{"formula": "HfVGa", "sg": "Imma, No. 74", "xc": "r2SCAN+rVV10", "formation energy from the elements [eV per atom]": -0.41}